When a surface Ti atom (bonded to 3 O, and to 2 F and N of the adsorbate; 0.9 Å above the adsorbate-free surface's top heavy atom) beside reacted NF3 (split into F2N (on Ti) and F (on Ti)) on O/TiN(111) (1 ML in bulk-continuation N sites, 1/3 of the O present as OH) (coverage 1.08 per nm²) is calculated with PBEsol ΔSCF on r²SCAN+rVV10 geometries (remark: its lab check passed, but had no case like this; an idealized termination; other products may be lower), the Ti 2p3/2 chemical shift referenced to the substrate's own Ti 2p3/2 line is 1.25 eV.